[PBE+D3(BJ)] ordered W0.75Mo0.25Se2 (space group Pmm2), +4.5% (010) biaxial strain: mean electron effective mass = 0.55 electron masses
[DFT (PBE)] CuTlF4 (space group R-3m) (remark: doubtful: it includes the strain energy of another functional's geometry): formation energy = -1.49 eV per atom
[WC] HfTiB4 (space group P6/mmm), +3.6% uniaxial strain along [0001]: computed band gap = 0.00 eV
[PET-OMat-S (machine-learned potential)] Al2GaSb2As (space group P3m1): volume = 28.2 Å³ per atom
[DFT (PBE)] MnPd2Sb (space group P4/mmm), spins alternating (100) planes: density = 9.583 g/cm³, mean distance to the nearest neighbour = 2.830 Å
[PBE+D3(BJ)] TiMo3Se4Te4 (space group P3m1): volume = 22.0 Å³ per atom
[HSE06 hybrid DFT] beta-Sn3N4 (space group P6_3/m): computed band gap = 1.38 eV [measured: Sn3N4 (γ, spinel, Fd-3m): band gap 1.55 eV]
[PBE+D3] ordered AgGaSe1.5Te0.5 (space group P3m1) (remark: doubtful: it includes the strain energy of another functional's geometry): formation energy = -0.09 eV per atom
[DFT (PBE)] Sr2Ni2O5 (space group P4/mmm): density of states within about 0.2 eV of the Fermi level = 0.941 states/eV per atom, spin polarisation near the Fermi level = -88.74 %, largest spin moment on one atom = 1.107 μB
[DFT-LDA] GaSbO4 (space group P3_121), in the GaAsO4 lattice: mean electron effective mass = 0.34 electron masses
[PET-OMat-S (machine-learned potential)] FePtNi2 (space group R-3m): volume = 12.5 Å³ per atom
[DFT-LDA] ordered Mg0.75Zn0.25Te (space group Pm-3m): formation energy = -0.65 eV per atom
[PET-OMat-S (machine-learned potential)] RbGaTe2 (space group P6_3/mmc): formation energy = -0.46 eV per atom
[rev-vdW-DF2] ordered W0.5Mo0.5Te2, two-dimensional (2D) nanosheet: ionization potential = 4.83 eV
[HSE03] alpha-InI3O9: computed smallest direct gap = 4.347 eV
[DFT (PBEsol)] TaWC2 (space group R-3m): lattice constant a = 3.110 Å, lattice constant c = 15.19 Å, density = 15.22 g/cm³, mean distance to the nearest neighbour = 2.192 Å, shortest distance from W to its first shell of neighbours = 2.186 Å, longest distance from W to its first shell of neighbours = 2.186 Å